With RPBE, we obtain for silicon dangling bond with two Si neighbors and one O neighbor, near the interface of a HfO₂/SiO₂ bilayer on Si(001) (0.6 Å into the Si from interface 1, the upper (001) face of Si against SiO2, total charge 0, reaction: Si• + H2S → Si-SH + H) (remark: one path at one site in one model; the released atom ends up bonded, not free; more than one step, with one saddle converged; not checked against measurements) a forward energy barrier of 0.19 eV and a reverse energy barrier of 1.15 eV.
Calculations on an H atom (of a hydroxyl; nearest O at 0.970 and 2.49 Å; its O has Zn at 2.04 Å (which has 4 O), Zn at 2.05 Å (4 O), In at 2.24 Å (6 O)) at interstitial H (charge +1; as a hydroxyl; nearest metals Zn at 2.5 Å, Zn at 2.5 Å, In at 2.8 Å, In at 2.9 Å and In at 3.1 Å) in amorphous In-Zn oxide (In:Zn = 1:1) with HSE06 on r2SCAN geometries (remark: such values missed their lab check, which had only other elements; a learned potential made the glass) yield an electric quadrupole coupling constant C_Q of the ²H nucleus of 0.286 MHz and an EFG tensor asymmetry of 0.03.
Calculations on the initial uptake of MoCl5 after the inhibitor (dimethylamino)trimethylsilane (100 Pa; a full layer wherever it stays) on bare Mo(110) vs. methylated a-SiO₂ as a SiOCH model (2.8 nm⁻² Si-CH₃, 1.4 nm⁻² OH) (partial pressure of the precursor: 10 Pa) with transition-state theory on rev-vdW-DF2//r2SCAN+rVV10 (no better than guessing on published processes) (remark: this method missed its lab check on sticking probabilities; first steps on ideal surfaces, not a film's selectivity; one patch of a glass that a learned potential made; the slab may have a lower form; this approach missed its lab check on selectivity; uptake on Mo(110) may be too high) yield an orders of magnitude by which uptake on Mo(110) is faster than on SiOCH at 250 °C of 18.6, an orders of magnitude by which uptake on Mo(110) is faster than on SiOCH at 400 °C of 15.6 and an orders of magnitude by which uptake on Mo(110) is faster than on SiOCH at 550 °C of 13.6.
Calculations on gaseous C6F14⁻ (doublet, much stretched, anion of: perfluorohexane) with ωB97X-D3(BJ) yield a shortest d(C–F) of 1.336 angstrom and a shortest C-C distance of 1.482 Å.
Calculations on the 180° domain wall on (010) in polar orthorhombic (Pca21) ZrO2 (with the tetragonal pattern reversed and the polar layers in register, which is locally Pbca, strained across the polar axis by +3% along a and 0% along b) with LDA on r2SCAN+rVV10 geometries (remark: not checked against measurements) yield a wall energy of -13 mJ/m² and a domain-wall migration barrier for a one-step shift of the whole wall, with O staying in its cation tetrahedron of 620.7 mJ/m².
With r2SCAN+rVV10, we obtain for HfCl4 adsorbed on AlN(0001), with NH2 on three in four of the top Al atoms and NH3 on the rest (1.00 nm² cell) (remark: the polar slab has an unscreened field) a shortest adsorbate–surface Hf–N distance (Hf of the adsorbate, N of the surface) of 2.24 angstrom, a shortest adsorbate–surface Cl–H distance (Cl of the adsorbate, H of the surface) of 2.11 angstrom, a largest relative Hf–Cl bond length change (elongation) in the adsorbed molecule of 10 % and a net QTAIM (Bader) charge of the adsorbed species of -0.23 e.
Calculations on ZrAl3-type Pd₃Tl (r²SCAN geometry) with r2SCAN + Boltzmann transport with a constant mean free path (remark: this method missed its lab check) yield an ordinary Hall effect (OHE) coefficient in a weak a-axis magnetic field at 295 K (negative for electrons) of 21.6 ×10⁻¹⁰ m³/C, an ordinary Hall coefficient R0 in the low-field limit (T = 295 K, H ∥ c, negative for electrons) of -0.250 ×10⁻¹⁰ m³/C and an ordinary Hall coefficient R0 in the weak-field limit at 295 K, averaged over directions (negative for electron-like carriers) of 14.3 ×10⁻¹⁰ m³/C.
Calculations on a slab model of the tetragonal HfO₂ (101) surface (P42/nmc, free-standing, 6 cation layers) (indexed on a 3.6 × 3.6 × 5.2 Å cell, 1×2 cell, bare, doped with 2 La for Hf and 1 O vacancy per 89 Å² cell, dopants in the middle layers) with r2SCAN+rVV10 (remark: not checked against measurements; the doped film is only metastable) yield a solution energy E_sol of La from hexagonal La₂O₃, with release of monoclinic HfO₂ of 0.210 eV per La and an absolute change in vacuum-level offset upon doping of 0.11 eV.
With PBE0-D3(BJ), we obtain for gaseous Nb(NEtMe)5 a shortest Nb-N bond in the coordination sphere of the central atom of 1.980 angstrom, a maximum Nb-N distance between the central atom and its ligands of 2.043 angstrom, an intrinsic atomic orbital partial charge on the central niobium of 1.48 e and a net atomic charge of the central niobium atom by Bader partitioning of 2.51 e.
With HSE06 on r2SCAN geometries, we obtain for a Ga atom (bonded to 5 O at 1.86 to 2.02 Å) in a-Ga₂O₃ (quenched sample no. 1, free of defects) (remark: such values missed their lab check; a learned potential made the glass) a nuclear quadrupole coupling constant C_Q of ⁷¹Ga of -9.3 MHz.
With r2SCAN, we obtain for substitutional molybdenum on an copper site in a-Cu₅₀Ta₅₀ (arithmetic mean over sites) (remark: not checked against measurements; a learned potential made the glass; some hops differ from the host atom's; only 2 sites gave a value; sites were chosen for an easy hop of the host's atom) a dopant–vacancy pair binding energy, adjacent Cu vacancy, positive if attractive of 0.33 eV.
Calculations on the La_B defect in cubic BP with r2SCAN with HSE06 band edges yield a max. stable charge state q of 1 e and a lowest stable charge state of 0.00 e.
Calculations on the (Fᵢ + Au_Si) complex in c-Si (spin magnetic moments of 1 and 2 μB in charge states +1 and 0, respectively) with HISS (remark: it has rearranged away from the named sites; the spin is unsure; such barriers missed their lab check, and real ones can be far lower) yield an electron capture barrier from Marcus theory (initial charge state +1) of 1.38 eV and a Marcus barrier for hole capture in charge state 0 of 0.29 eV.
With HSE06, we obtain for the Rh_Si defect in β-Si₃N₄ [#176] a photoluminescence linewidth at 300 K for recombination of a valence-band hole with the defect in charge state -2 of 0.65 eV.
Calculations on Cu self-diffusion in bulk fcc Cu with r2SCAN (remark: this method missed its lab check) yield a migration barrier of the Cu vacancy of 0.80 eV and a migration barrier of the Cu self-interstitial of 0.13 eV.
With ωB97X-D3(BJ), we obtain for gaseous CrCp2 (name: bis(cyclopentadienyl)chromium) a shortest Cr–C bond length (central atom to ligand) of 2.126 angstrom, a longest Cr–C distance from the central atom to a ligand of 2.212 angstrom and a centroid–Cr–centroid angle of the Cp rings of 180 °.
Calculations on the reaction O-H* + O-AlMeCl* → (O)2AlCl* + CH4 (later ligand exchange; following O-H* + AlMe2Cl → O-AlMeCl* + CH4; the grafted Al is bonded to one O and one OH of the surface) on a-SiO₂ with 4.1 OH/nm² (1.45 nm² supercell) with RPBE//r2SCAN+rVV10 (remark: not checked against measurements; one patch of a glass that a learned potential made) yield a reaction energy with products at infinite separation of -0.21 eV, an energy of reaction to the separated products, best of the sites examined of -0.30 eV, a pre-desorption reaction energy (to adsorbed products) of -0.19 eV and an energy of desorption of the gaseous product of -0.02 eV.
With harmonic transition-state theory on optB88-vdW//rev-vdW-DF2, we obtain for the reaction MoO2(CH3)Cl* → MoO2Cl* + CH3* on Mo(321) (remark: the same calculation in rev-vdW-DF2 missed its lab check on barriers; the barrier may be too low, as DFT didn't follow the whole path) a decadic logarithm of the forward rate coefficient in s⁻¹ at 200 °C of 10.2, a decadic logarithm of the forward rate coefficient in s⁻¹ at 300 °C of 10.6, a decadic logarithm of the forward rate coefficient in s⁻¹ at 400 °C of 10.9 and a common logarithm of the rate constant of the back reaction in s⁻¹ per site, at 300 °C and unit coverages of 4.4.
Calculations on an O atom (neighbours Ga at 1.82 Å (which has 4 O), In at 2.09 Å (4 O), In at 2.13 Å (3 O); 3.35 Å from the defect) at an O vacancy holding one H (charge -1; as H on metal; the missing O was bonded to 1 In, 1 Ga and 1 Zn; nearest metals In at 2.0 Å, Zn at 2.0 Å, Ga at 2.0 Å, Ga at 3.0 Å and Zn at 3.7 Å) in amorphous InGaZnO4 of low density (4.75 g/cm³) with r2SCAN ΔSCF (remark: not checked against measurements; a learned potential made the glass; it may ionize in a larger cell; metals trap two of the electrons, and in HSE06 such forms are almost never as stable as charge +1; without the cell's charged background, about 0.2 eV higher per unit of positive charge) yield an O 1s XPS binding energy shift vs. the mean over O atoms in the defect-free film of -0.61 eV.
With r2SCAN-D4//ωB97X-D3(BJ), we obtain for the gas-phase dissociation SnPhCl3 → SnCl3 + Ph (remark: not checked against measurements) a D_0 of 2.94 eV.
With transition-state theory on r2SCAN+rVV10, we obtain for one NH3 molecule in methylated silica glass (SiCOH) with three Si atoms per methyl group (simulation cell Si₃₀C₁₀O₅₅H₃₀) (at the migration bottleneck of one glass model, inside a ring with 10 Si and 10 O members, centred 0.9 Å from the nearest atom before gas insertion, tightest contact 2.10 Å from guest H to host O) (remark: not checked against measurements; the glass is a bond-switching model; may hold only below about 10^5 Pa; a lower path may be missing; uncertain by an order of magnitude or more; a real film may be far more permeable) a log10 permeability coefficient (mol m⁻¹ s⁻¹ Pa⁻¹) for that cell at 25 °C, dilute gas of -21.9.
With r2SCAN, we obtain for the Cu_Mo defect in MoSi₂ [#139] (remark: not checked against measurements) an E_f − E_f,min for Cu sites, Mo-rich limit bounded by zero native defect formation energy of 5.62 eV, an E_f − E_f,min for Cu sites, Si-rich limit bounded by zero native defect formation energy of 0.00 eV and a defect formation energy relative to the lowest-energy Cu site, with chemical potentials halfway between their extremes of 1.19 eV.
Calculations on the reaction Ru(acac)3* → Ru(CH3C(O)CHC(CH2)O)(acac)2* + H* on Ru(0001) precovered with 0.6 acac per nm² (1.59 nm² cell, acac: acetylacetonate) with harmonic transition-state theory on RPBE//rev-vdW-DF2 (remark: any barrier to entering the layer is left out; may be too fast, as any rise to the separated fragments isn't counted) yield a log10 of the reactive uptake coefficient at 300 °C, excluding site blocking by the layer of -22.2.
Calculations on the reaction Ta(CH3)Cl* → TaCl* + CH3* on N-terminated ε-TaN(10-11) with RPBE//rev-vdW-DF2 (remark: this method puts whole depositions too far uphill) yield a ΔE_rxn (species adsorbed separately) of -0.03 eV.